Computed values

r2SCAN with half a core hole predicts that an O atom (neighbours Ga at 1.98 Å (which has 5 O), Zn at 2.04 Å (4 O), In at 2.11 Å (5 O), Ga at 2.21 Å (5 O)) in amorphous In-Ga-Zn oxide (In:Ga:Zn = 2:3:1) (defect-free, quenched sample 7, rearranged to a lower form, 1 eV broadening, energy scale calibrated to ZnO's measured peak) (remark: such values missed their lab check; a learned potential made the glass) has an onset of the O K-edge absorption (where the cross-section reaches 0.25 Mb) of 531.66 eV, a centroid of the O K-edge absorption (over 528 to 548 eV) of 538.91 eV, a peak energy of the O K-edge absorption (1st of 3 peaks) of 534.1 eV, a peak energy of the O K-edge absorption (2nd of 3 peaks) of 537.5 eV and a peak energy of the O K-edge absorption (3rd of 3 peaks) of 539.7 eV. LAK with a full core hole on r2SCAN geometries predicts that an O atom (of a hydroxyl; neighbours Ga at 1.89 Å (which has 5 O), In at 2.27 Å (6 O), Ga at 2.31 Å (5 O); H at 1.002 Å; 1.0 Å from the defect) at interstitial H (charge +1; as a hydroxyl; nearest metals Ga at 2.5 Å, Ga at 2.6 Å, Ga at 2.7 Å, In at 2.8 Å and Zn at 2.8 Å) in amorphous InGaZnO4 (cooled at 270 K/ps) (1 eV broadening, energy scale calibrated to ZnO's measured peak) (remark: such values missed their lab check; a learned potential made the glass) has an onset of the O K-edge absorption (where the cross-section reaches 0.25 Mb) of 533.91 eV, a centroid of the O K-edge absorption (over 528 to 548 eV) of 539.59 eV, a peak energy of the O K-edge absorption (1st of 2 peaks) of 535.5 eV and a peak energy of the O K-edge absorption (2nd of 2 peaks) of 538.9 eV. r2SCAN with half a core hole predicts that an O atom (of a hydroxyl; neighbours Ga at 1.88 Å (which has 4 O), Ga at 1.91 Å (5 O); H at 0.984 Å; 0.98 Å from the defect) at interstitial H (charge +1; as a hydroxyl; nearest metals Ga at 2.6 Å, Ga at 2.6 Å, Ga at 2.7 Å, Ga at 3.1 Å and In at 3.3 Å) in amorphous In-Ga-O with In:Ga = 1:2 (1 eV line broadening, absolute energy scale set by the measured peak of ZnO) (remark: such values missed their lab check; a learned potential made the glass; includes a lasting rearrangement of the glass) has an onset of the O K-edge absorption (where the cross-section reaches 0.25 Mb) of 534.72 eV, a centroid of the O K-edge absorption (over 528 to 548 eV) of 540.51 eV, a peak energy of the O K-edge absorption (1st of 2 peaks) of 538.2 eV and a peak energy of the O K-edge absorption (2nd of 2 peaks) of 540.2 eV. LAK with a full core hole on r2SCAN geometries gives an O atom (neighbours In at 2.10 Å (which has 5 O), In at 2.12 Å (5 O), In at 2.16 Å (6 O)) in amorphous multicomponent oxide with In, Ga and Zn cations in a mole ratio of 3:1:1 (defect-free quenched configuration #8, spectral broadening 1 eV, measured ZnO peak used as the energy calibration standard) (remark: such values missed their lab check; a learned potential made the glass) an onset of the O K-edge absorption (where the cross-section reaches 0.25 Mb) of 530.75 eV, a centroid of the O K-edge absorption (over 528 to 548 eV) of 538.29 eV, a peak energy of the O K-edge absorption (1st of 5 peaks) of 532.6 eV, a peak energy of the O K-edge absorption (2nd of 5 peaks) of 536.3 eV, a peak energy of the O K-edge absorption (3rd of 5 peaks) of 538.5 eV and a peak energy of the O K-edge absorption (4th of 5 peaks) of 539.9 eV.